Simulation summary

Conduction-band electrons in Bi2GeSe4 in R-3m was studied in r2SCAN + SOC (remark: The undoped crystal's own electrons and holes change the coefficient by 10 μV/K or more up to 10¹⁹ per cm³ at 600 K and up to 10¹⁹ at 900 K, and the second set's often at heavier doping and lower temperature too. Those values, of which some even have their sign reversed, hang on the gap, and on giving electrons and holes the same relaxation time. r2SCAN usually makes a gap too narrow. HSE06 gives these bands a gap of 0.33 eV), where its thermopower at 900 K for a doping level of 1e+18 cm⁻³ equals 30 μV K⁻¹, its thermopower at 900 K for a doping level of 1e+19 cm⁻³ equals -56 μV K⁻¹ and its thermopower at 900 K for a doping level of 1e+20 cm⁻³ equals -143 μV K⁻¹. RhScMgO4 in Imma was studied in r2SCAN, where its ωLO,max equals 688 cm^-1. Within HSE06 + SOC, Tl2SiSe3 in P-1 is found to have a thermopower of the undoped material at 900 K assuming DOS-proportional scattering of 93 μV K⁻¹. Fe2Ca2O7 in Imma was studied in r2SCAN+U, where its phonon contribution to the Helmholtz free energy (T = 50 K) equals 64 meV per atom, its phonon contribution to the Helmholtz free energy (T = 100 K) equals 63 meV per atom, its phonon contribution to the Helmholtz free energy (T = 200 K) equals 55 meV per atom, its phonon contribution to the Helmholtz free energy (T = 298 K) equals 40 meV per atom, its phonon contribution to the Helmholtz free energy (T = 600 K) equals -44 meV per atom and its phonon contribution to the Helmholtz free energy (T = 1000 K) equals -211 meV per atom. Within r2SCAN, ScCuS2 in P3m1 (remark: signs depend on the cell's orientation) is found to have an e15 coefficient of 0.25 C/m², an e22 coefficient of -0.37 C/m², an e31 coefficient of 0.16 C/m² and an e33 coefficient of 0.09 C/m². AuCs3Ge4 in Pmmn was studied in r2SCAN (remark: without LO-TO splitting), where its highest Γ-point phonon frequency equals 265 cm^-1. Within r2SCAN+U and HSE06, Cu2MnO5 in P-1 is found to have an electronic contribution to the dielectric constant of 8.84, a phonon contribution to the static permittivity of 3.94, an optical refractive index of 2.97, a double refraction of 0.914, an electronic zero-frequency reflectivity R(0) of 0.247 and an electronic polarizability of 17.0 Å³ per formula unit. Conduction-band electrons in AlNi2Hf2Sb in I-42d was studied in HSE06 + SOC, where its thermopower at 600 K for a doping level of 1e+18 cm⁻³ equals -527 μV K⁻¹, its thermopower at 600 K for a doping level of 1e+19 cm⁻³ equals -406 μV K⁻¹, its thermopower at 600 K for a doping level of 1e+20 cm⁻³ equals -221 μV K⁻¹ and its thermopower at 600 K for a doping level of 1e+21 cm⁻³ equals -73 μV K⁻¹.